crystal	case	method	d_min(B–N) at the defect [Å]
wurtzite aluminum nitride	B substituting for Al adjacent to Y substituting for Al (B_{Al}–Y_{Al}), defect charge -1, Cs point symmetry	RPBE at r2SCAN's lattice	1.518